Simulation summary

monoclinic (P21/c) ZrO2 with Y on 6.25% of the cation sites, Sc on 6.25% of the cation sites and compensating vacancies on 3.12% of the O sites, stress-free, one quasi-random Zr28Y2Sc2O62 cell by r2SCAN+rVV10 → effective CN of O 3.4, average bond length of O 2.142 Å